Calculated properties

When the reaction TiI4* + SiI3* → TiI3* + SiI4* on C49-TiSi2(021) with Si termination (axis convention a < c < b) is calculated with optB88-vdW//rev-vdW-DF2 (remark: the same calculation in rev-vdW-DF2 missed its lab check; the surface itself rearranges; an adsorbate has partly split; close to its periodic image, so may depend on the cell's size; further bonds break past the saddle; the top lies below the separated reactants or products), the activation barrier from the separately adsorbed reactants is 0.63 eV.
When the reaction Ir(MeCp)(cod)* + O* → Ir(MeCp)* + cyclo[CH(O)CH2CH2CHCHCH2CH2CH]* on Ir(100) (cod: 1,5-cyclooctadiene) is calculated with RPBE//rev-vdW-DF2 (remark: the path may rise further; only an estimate, as no saddle converged; further bonds break past the saddle), the activation barrier from the separately adsorbed reactants is 2.02 eV.
We ran RPBE//rev-vdW-DF2 on the reaction Hf(NH2)CpCl* + H* → Hf(NH2)(Cp)* + HCl* on Hf/N-terminated HfN(100) (remark: freeing the products takes more than this barrier; probably too high; only an estimate, as no saddle converged; a reactant or product has no intact minimum) and found that its activation barrier from the separately adsorbed reactants is 2.84 eV.
When the surface reaction Al(C2H5)2* + NiCl2* ⟶ Al(C2H5)2Cl* + NiCl* on the Al-terminated NiAl(100) slab is calculated with rev-vdW-DF2 (remark: this method missed its lab check), the activation barrier from the separately adsorbed reactants is 0.56 eV.
We ran RPBE//rev-vdW-DF2 on the reaction Co(tmeda)Cl2* + BH2* → Co(tmeda)Cl* + BH2Cl* on Co(0001) (tmeda: tetramethylethylenediamine) (remark: a bond is so stretched that an adsorbate may be little more than its pieces; the barrier may be far too high, as the path may not begin at the reactant's lowest pose; the path's real top is probably higher; only an estimate, as no saddle converged; further bonds break past the saddle) and found that its activation barrier from the separately adsorbed reactants is 1.89 eV.
We ran rev-vdW-DF2 on the elementary reaction ZrI4(ads) + AlCl2(ads) → AlCl2I(ads) + ZrI3(ads) on the Al-terminated (110) surface of ZrAl3 (D0_23) (remark: this method missed its lab check) and found that its activation barrier from the separately adsorbed reactants is 0.39 eV.
We ran rev-vdW-DF2 on the reaction Ru(C2H5)Cp(CO)2* + H* → Ru(C2H5)(CO)2* + CpH* on Ru(10-15) precovered with 11.8 H per nm² (1.69 nm² cell) (remark: this method missed its lab check on clean surfaces' barriers; only an estimate, as no saddle converged) and found that its activation barrier from the separately adsorbed reactants is 2.68 eV.
When the surface step Ni(CH2CHCH2)* + O* → Ni(CH2CHCH)* + OH* on the (111) face of nickel is calculated with optB88-vdW//rev-vdW-DF2 (remark: the same calculation in rev-vdW-DF2 missed its lab check), the activation barrier from the separately adsorbed reactants is 1.44 eV.
When the reaction Mo(C6H6)2* + O* → Mo(C6H6)* + cyclo[CH(O)CHCHCHCHCH]* on Mo(110) precovered with 4.6 O per nm² (1.75 nm² cell) is calculated with rev-vdW-DF2 (remark: this method missed its lab check on clean surfaces' barriers; the path may rise further; only an estimate, as no saddle converged), the activation barrier from the separately adsorbed reactants is 1.30 eV.
We ran r2SCAN+rVV10//rev-vdW-DF2 on the reaction Rh(EtCp)(chd)* + O* → Rh(EtCp)* + cyclo[CH(O)CHCH2CH2CHCH]* on Rh(211) precovered with 7.9 O per nm² (1.78 nm² cell, chd: 1,3-cyclohexadiene) (remark: the same calculation in rev-vdW-DF2 missed its lab check on clean surfaces' barriers; the layer rearranges into a higher form than its reference, and a lower one may exist; an adsorbate's ring lies on the surface, and has nearly left its metal; the barrier may be too high, as the path starts above the reactants' lowest state; the barrier may be too low, as DFT didn't follow the whole path; DFT didn't follow the whole path; the slab's lower magnetic state isn't used) and found that its activation barrier from the separately adsorbed reactants is 3.01 eV.
When the reaction acac* + CH3CH2OH* → Hacac* + CH3CH2O* on Cu(111) (Hacac: acetylacetone (enol), acac: acetylacetonate) is calculated with r2SCAN+rVV10//rev-vdW-DF2 (remark: the same calculation in rev-vdW-DF2 missed its lab check; a lower minimum lies just before the saddle), the activation barrier from the separately adsorbed reactants is 0.17 eV.
We ran RPBE//rev-vdW-DF2 on the reaction IrCl(CO)3* + H* → Ir(CO)3* + HCl* on Si-terminated IrSi(011) (axes b < a < c) precovered with 10.2 H per nm² (1.57 nm² cell) (remark: the layer rearranges into a higher form than its reference, and a lower one may exist; only an estimate, as no saddle converged) and found that its activation barrier from the separately adsorbed reactants is 1.38 eV and its energy of the transition state less that on the clean surface, both relative to the gas is 1.37 eV.
When ScCl3_ads + H_ads → ScCl2_ads + HCl_ads on the ScSi(010) surface (axes c < a < b) terminated by both Sc and Si is calculated with RPBE//rev-vdW-DF2 (remark: freeing the products takes more than this barrier; the path's real top is probably higher; only an estimate, as no saddle converged; a reactant or product has no intact minimum), the activation barrier from the separately adsorbed reactants is 2.96 eV.
When the surface step CH2CHCH* + O* → CHCHCH* + OH* on the (111) face of platinum is calculated with rev-vdW-DF2 (remark: this method missed its lab check), the activation barrier from the separately adsorbed reactants is 1.28 eV.
We ran rev-vdW-DF2 on the reaction Cu(hfac)(vtms)* + H* → Cu(vtms)* + Hhfac* on Al/Cu-terminated θ-CuAl2(101) (Hhfac: hexafluoroacetylacetone (enol), hfac: hexafluoroacetylacetonate, vtms: vinyltrimethylsilane, SiC5H12) (remark: this method missed its lab check; only an estimate, as no saddle converged) and found that its activation barrier from the separately adsorbed reactants is 0.75 eV.
When the reaction Ta(N(CH3)2)4(NH)* + H* → Ta(N(CH3)2)3(NH)* + HN(CH3)2* on N-terminated ε-TaN(10-11) is calculated with optB88-vdW//rev-vdW-DF2 (remark: the same calculation in rev-vdW-DF2 missed its lab check), the activation barrier from the separately adsorbed reactants is 2.27 eV.
We ran optB88-vdW//rev-vdW-DF2 on Zn(C2H5)2_ads + WOF4_ads → Zn(C2H5)2F_ads + WOF3_ads over W(110) (remark: the same calculation in rev-vdW-DF2 missed its lab check; only an estimate, as no saddle converged; further bonds break past the saddle) and found that its activation barrier from the separately adsorbed reactants is 2.17 eV.
We ran optB88-vdW//rev-vdW-DF2 on the Ru(C2H5)Cl3* + H* → RuCl3* + C2H6* step on the (110) surface of RuAl with mixed Al/Ru termination (remark: the same calculation in rev-vdW-DF2 missed its lab check; the saddle is only one stage's, and another may be higher; DFT didn't follow the whole path) and found that its activation barrier from the separately adsorbed reactants is 0.78 eV.
We ran optB88-vdW//rev-vdW-DF2 on the reaction Co(acac)2* + H* → Co(acac)* + Hacac* on Co/Si-terminated CoSi2(110) (Hacac: acetylacetone (enol), acac: acetylacetonate) (remark: the same calculation in rev-vdW-DF2 missed its lab check; a lower path, on which other bonds change too, may exist; only an estimate, as no saddle converged) and found that its activation barrier from the separately adsorbed reactants is 2.11 eV.
When the reaction Ni(acac)2* + H* → Ni(acac)* + Hacac* on Al-terminated Ni2Al3(10-11) (Hacac: acetylacetone (enol), acac: acetylacetonate) is calculated with RPBE//rev-vdW-DF2 (remark: a much lower path may exist; only an estimate, as no saddle converged), the activation barrier from the separately adsorbed reactants is 3.10 eV.